Within r²SCAN+U, CuMnPdO4 [Imma] is found to have a bulk modulus K of 164 GPa.

SrEuSi2N4 [I-4] was studied in r2SCAN, where its distance to the convex hull equals 59 meV atom⁻¹, its cohesive energy per atom equals 5.39 eV atom⁻¹ and its calculated density equals 5.61 g/cc.